DFT results

## Pm-3m LuPd(100) on Fm-3m CaO(100)
r2SCAN+rVV10 results
minimum atom–atom distance between film and substrate: 2.35 Å
interfacial dipole: 3.72 eV

## monoclinic Pt6Si5(001) with a body-centered cubic W(110) overlayer
r2SCAN+rVV10 results
work of separation: 4.63 J/m²
minimum atom–atom distance between film and substrate: 2.39 Å
Φ(W) − Φ(Pt6Si5): -0.176 eV

## R-3c AlF3(01-12) on C2/c SrGeO3(10-1)
r2SCAN+rVV10 with HSE06 band edges results
valence band offset ΔE_v (positive if lower in SrGeO3): -3.03 eV
conduction band offset ΔE_c (positive if lower in SrGeO3): 2.45 eV

## 1L-PdSe2 contacted by Pb(110)
r2SCAN+rVV10 with HSE06 band edges results
remark: this method failed a lab check: a barrier's change between two contacts, against spectra
Schottky barrier Φ_n: 0.648 eV
Schottky barrier Φ_p: 1.60 eV